Computed values

crystal	system	functional	remark	thermochemical threshold Eth(0 K) [eV]
Os(OH)⁺ + OH⁻ channel in the electron-impact ion-pair dissociation of gas-phase Os(OH)2	-	PBE0-D3(BJ)//ωB97X-D3(BJ)	not checked against measurements; a ground state's spin is unsure	10.95
gas-phase dissociative electron attachment e⁻ + ReO3(OMe) → ReO2(OMe) + O⁻	-	PBE0-D3(BJ)//ωB97X-D3(BJ)	not checked against measurements	4.51
formation of OH⁻ and neutral OH by electron attachment to gas-phase H2O2	parent molecule: hydrogen peroxide	ωB97M-V//ωB97X-D3(BJ)	not checked against measurements	0.36
the gas-phase dissociative electron attachment e⁻ + AlH(NHtBu) → AlH + NHtBu⁻	-	B2GP-PLYP-D3(BJ)//ωB97X-D3(BJ)	not checked against measurements	2.14